At the harmonic transition-state theory on RPBE//rev-vdW-DF2 level, the reaction RuO(tmm)* → RuO* + tmm* on Ru(0001) (tmm: trimethylenemethane) shows a log10 of the forward rate constant in s⁻¹ (200 °C) of 7.9, a log10 of the forward rate constant in s⁻¹ (300 °C) of 8.9, a log10 of the forward rate constant in s⁻¹ (400 °C) of 9.6 and a log10 of the backward rate constant in s⁻¹ (300 °C, per site at unit coverages) of 5.8.
At the harmonic transition-state theory on r2SCAN+rVV10//rev-vdW-DF2 level, the reaction N2H4* → 2 NH2* on Mo(110) precovered with 2.7 CH2CHCH2 per nm² (1.12 nm² cell) (remark: the same calculation in rev-vdW-DF2 missed its lab check on clean surfaces' barriers) shows a log10 of the forward rate constant in s⁻¹ (200 °C) of 11.5, a log10 of the forward rate constant in s⁻¹ (300 °C) of 11.9, a log10 of the forward rate constant in s⁻¹ (400 °C) of 12.1 and a log10 of the backward rate constant in s⁻¹ (300 °C, per site at unit coverages) of -16.7.